First-principles data

Sr2Pt3SnGe4 in P-4m2 / r²SCAN / states at Fermi level with spin-orbit coupling: 0.37 per eV per atom